DFT results

LaPd₂Ga (P6₃/mmc), on the lattice of ScPd2Ga by PBEsol → intrinsic resistivity at 300 K 16.1 μΩ-cm
HfZrSnS₆ (Cm) by r²SCAN+rVV10 → average distance from Zr to its 6 nearest neighbors 2.571 Å, average distance from Hf to its 6 nearest neighbors 2.549 Å
La₂WN₄ (Fddd) by LDA → formation enthalpy -1.45 eV atom⁻¹
stannous selenide (SnSe) (P2₁/m) by AFQMC → cohesive energy 3.491 eV atom⁻¹ [measured: SnSe (Pnma): cohesive energy 619 kJ/mol (heats of formation)]
TiZnIr₂ (P4/mmm) by PET-OMAD-S (machine-learned potential) → incompressibility 230 GPa
Ga5Al3TeSe7 (P3m1), -2.25% biaxial strain in the (0001) plane by r²SCAN+D3(BJ) → computed Eg (direct) 1.055 eV
Mn₃SnN antiperovskite by HSEsol (remark: doubtful) → V/N 15.7 Å^3/atom
MgZnO₂ (P4̄m2), +1% uniaxial strain along [001] by HSE06 → computed VBM–CBM gap 3.67 eV [measured: Mg0.5Zn0.5O (alloy): band gap 4.5 eV (film)]
VMoIrRh (Pmmm) by LDA → V/N 13.7 Å^3/atom
Ba₄Ge₃O₁₀ (I4/mmm), +1.5% uniaxial strain along [110] by r²SCAN → V/N 13.3 Å^3/atom
Ir₂CuAl (Fm3̄m) by HSE06 → incompressibility 251 GPa
ScGaAlN3 (Imm2) by PET-OMAD-S (machine-learned potential) → V/N 9.7 Å^3/atom
Y2CuO2 (I4/mmm) by MACE-MPA-0 (machine-learned potential) → V/N 18.5 Å^3/atom
Mg₂ZnCdSe₄ (Cm), +3% biaxial strain in the (010) plane by SOGGA → E_strain 11.81 meV per atom, mean biaxial stress (tension positive) 2.551 GPa
Ru₃P₂ (P3̄m1) by r²SCAN → V/N 13.8 Å^3/atom
In4GaAs3Sb2 (R3m), +1.5% biaxial strain in the (11-20) plane by SOGGA (remark: without LO-TO splitting) → ω_max(Γ) 213 cm-1